amorphous SiO2 film surface with an areal OH density of 4.1/nm², reaction Mo(cht)(CO)3 → Mo(cht)(CO)2* + CO (Mo(cht)(CO)3 = tricarbonyl(cycloheptatriene)molybdenum) at a full inhibitor layer of butylphosphonic acid (bound by BuPO3H2 + OH* → PC4H10O3* + H2O; 3.4 per nm²), less one molecule per cell,, 10 Pa gas pressure, 1.45 nm² cell | transition-state theory on HSE06-D3(BJ)//r2SCAN+rVV10 (remark: not checked against measurements; a spectator ligand has slipped on or left its metal; from a constrained structure, not a true saddle; one patch of a glass that a learned potential made; the slab has a lower form; with estimated vibrations) | decadic logarithm of the rate coefficient in s⁻¹ for reaction out of the adsorbed state at 250 °C -6.0
non-crystalline Si3N4 with 4.3 surface NH2 and 4.3 surface NH per square nanometer, reaction [C5H7O2]* + Hf(OiPr)4 → OiPr* + [C5H7O2]Hf(OiPr)3 (Hf(OiPr)4 = tetraisopropoxohafnium) at a full inhibitor layer of acetylacetone (enol) (bound by Hacac + NH2* → C5H7O2* + NH3; 3.4 per nm²), less one molecule per cell,, 10 Pa gas pressure, 1.16 nm² cell | transition-state theory on HSE06-D3(BJ)//r2SCAN+rVV10 (remark: not checked against measurements; crowded by its periodic images; its edge-sharing tetrahedra may be unusually reactive; one patch of a glass that a learned potential made; the slab has a lower form; with estimated vibrations) | decadic logarithm of the rate coefficient in s⁻¹ for reaction out of the adsorbed state at 250 °C -18.4
amorphous Al2O3 film surface with an areal OH density of 7.2/nm², reaction SiH2Cl2 → SiH2Cl* + Cl*, 10 Pa gas pressure, 1.11 nm² cell | transition-state theory on ωB97M-V//r2SCAN+rVV10 (remark: r2SCAN+rVV10 missed its lab check on sticking probabilities; includes a surface proton's move; one patch of a glass that a learned potential made; other bonds change too; the slab has a lower form; with estimated vibrations) | decadic logarithm of the rate coefficient in s⁻¹ for reaction out of the adsorbed state at 250 °C 8.2
clean ruthenium (0001) surface, reaction [C2F3O2]* + Ru(EtCp)2 → EtCp* + [C2F3O2]Ru(EtCp)* (Ru(EtCp)2 = bis(ethylcyclopentadienyl)ruthenium) at a full inhibitor layer of CF3COOH (bound by CF3COOH → C2O2F3* + ½ H2; 6.3 per nm²), less one molecule per cell,, 10 Pa gas pressure, 1.57 nm² cell | transition-state theory on rev-vdW-DF2//r2SCAN+rVV10 (remark: not checked against measurements; from a constrained structure, not a true saddle; with estimated vibrations) | decadic logarithm of the rate coefficient in s⁻¹ for reaction out of the adsorbed state at 250 °C -42.7
amorphous HfO2 with 6.7 OH per nm², reaction O-[C3H7Cl2Si]* + Hf(NMe2)4 → O-Hf(NMe2)3* + [C3H7Cl2Si]NMe2* (Hf(NMe2)4 = tetrakis(dimethylamido)hafnium) at a full inhibitor layer of trichloro(propyl)silane (bound by Si(nPr)Cl3 + H* → SiC3H7Cl2* + HCl; 2.5 per nm²), less one molecule per cell,, 1.19 nm² cell, gas at 10 Pa | transition-state theory on ωB97M-V//r2SCAN+rVV10 (remark: not checked against measurements; a higher saddle may lie on the way; an unconfirmed saddle; one patch of a glass that a learned potential made; with estimated vibrations) | decadic logarithm of the rate coefficient in s⁻¹ for reaction out of the adsorbed state at 250 °C 3.9